Computed values

HISS gives Zn_Hf point defect close to the interface of amorphous HfO2 on amorphous InGaZn4O7 (2.5 Å into the amorphous HfO2 from interface 1, at a site bonded to 7 O) (remark: one site in one model; a metastable level in HSE06; involves a charge at which the stack's own anions bond to each other; not converged with the cell's size; the same calculation in HSE06 missed its lab check) a thermodynamic transition level ε(+2/+1) relative to the valence band maximum of amorphous InGaZn4O7 of 2.74 eV.
HISS gives carbon interstitial near the heterointerface of an amorphous Al2O3 film on amorphous InGaZn4O7 (0.1 Å into the amorphous Al2O3 from interface 2, bonded to 2 O + 1 Zn at charge +3, bonded to 1 Ga + 1 O + 1 Zn at charge 0) (remark: one site in one model; one charge is only metastable; includes a wider rearrangement of the stack; the defect moves or rebonds away from this site; the same calculation in HSE06 missed its lab check) a thermodynamic transition level ε(+2/+1) relative to the valence band maximum of amorphous InGaZn4O7 of 5.45 eV and a thermodynamic transition level ε(+2/0) relative to the valence band maximum of amorphous InGaZn4O7 of 4.45 eV.